PBEsol+D3(BJ) gives Rb4H2O2BrCl (Pm) a cell volume per atom of 23 Å³ per atom.
r²SCAN predicts that CdBiSbTe (R3m) has a cell volume per atom of 40 Å³ per atom.
r²SCAN+D4 gives ordered InP0.875As0.125 (P3m1) a cell volume per atom of 26 Å³ per atom.
PBEsol+D3(BJ) gives Mg2SeTe (R3m) a cell volume per atom of 29 Å³ per atom.
r²SCAN predicts that La6Zn4AlSi (I4/mmm) has a cell volume per atom of 26 Å³ per atom.
HSE06 predicts that Ag3VS3Se (R3m) has a cell volume per atom of 28 Å³ per atom.
MACE-MPA-0 (machine-learned potential) predicts that Ba3Ca3Bi2SbH3 (R32) (at 2 GPa) has a cell volume per atom of 28 Å³ per atom.
r²SCAN predicts that ScCuSnS3 (Cmc2_1) has a cell volume per atom of 20 Å³ per atom.
MACE-MPA-0 (machine-learned potential) predicts that Ag2Ga2SeSTe2 (C2) (-0.5% biaxial strain in the (001) plane) has a cell volume per atom of 28 Å³ per atom.
r²SCAN predicts that ZnSnO3 (Pnma) has a cell volume per atom of 11 Å³ per atom.
r²SCAN gives Nb2Mo2CN2 (Imm2) a cell volume per atom of 12 Å³ per atom.
vdW-DF-cx predicts that RhAgCu4 (F-43m) has a cell volume per atom of 13 Å³ per atom.